## alpha-niobium dioxide, under +3.6% shear between [001] and [110]
HSE06 hybrid DFT results
remark: without LO-TO splitting
maximum zone-center phonon frequency (no LO-TO splitting): 836 cm⁻¹

## MnPt2Co (space group I4/mmm, no. 139)
DFT (PBEsol) results
remark: not the ground state; without LO-TO splitting
maximum zone-center phonon frequency (no LO-TO splitting): 252 cm⁻¹

## Ru5CuAl6 (space group Cmmm, no. 65)
PET-OMat-S (machine-learned potential) results
remark: without LO-TO splitting
maximum zone-center phonon frequency (no LO-TO splitting): 349 cm⁻¹

## Ni2PdAl (space group P4/mmm, no. 123)
SevenNet-0 (machine-learned potential) results
remark: without LO-TO splitting
maximum zone-center phonon frequency (no LO-TO splitting): 308 cm⁻¹

## Ba2Mg2Sb2O (space group I4/mmm, no. 139)
SevenNet-l3i5 (machine-learned potential) results
remark: without LO-TO splitting
maximum zone-center phonon frequency (no LO-TO splitting): 270 cm⁻¹

## InScPt2Ga2 (space group P-3m1, no. 164)
PET-MAD-S 1.6 (machine-learned potential) results
remark: without LO-TO splitting
maximum zone-center phonon frequency (no LO-TO splitting): 235 cm⁻¹

## SnHg3Se2Te2 (space group Cmm2, no. 35)
WC results
remark: doubtful: it relaxed to a cell whose proportions differ from the given one's by over 8%; without LO-TO splitting
maximum zone-center phonon frequency (no LO-TO splitting): 177 cm⁻¹

## Mg2Co2Ga (space group Immm)
PET-OMat-S (machine-learned potential) results
remark: without LO-TO splitting
maximum zone-center phonon frequency (no LO-TO splitting): 292 cm⁻¹

## calcium ruthenium trioxide (CaRuO3) (space group P6_3/mmc, no. 194)
SevenNet-l3i5 (machine-learned potential) results
remark: without LO-TO splitting
maximum zone-center phonon frequency (no LO-TO splitting): 738 cm⁻¹

## NaTiSe4 (space group P2_1/c, no. 14)
DFT (PBEsol) results
remark: without LO-TO splitting
maximum zone-center phonon frequency (no LO-TO splitting): 334 cm⁻¹

## Nb3W (space group Immm, no. 71)
HSE06 hybrid DFT results
remark: without LO-TO splitting
maximum zone-center phonon frequency (no LO-TO splitting): 228 cm⁻¹

## TiMn2Ga5 (space group I4/mmm, no. 139)
PET-OMat-S (machine-learned potential) results
remark: without LO-TO splitting
maximum zone-center phonon frequency (no LO-TO splitting): 252 cm⁻¹